DFT results

compound  symmetry  theory  remark  ΔE_mix vs. Fmm2 Al₂Sn₂Se₃S and Fmm2 Al₂Ge₂Se₃S [meV atom⁻¹]
monoclinic ordered AlSn₀.₅Ge₀.₅Se₁.₅S₀.₅  Cm, No. 8  OFR2  doubtful: the cell and its end members may not have kept one structure  -2.181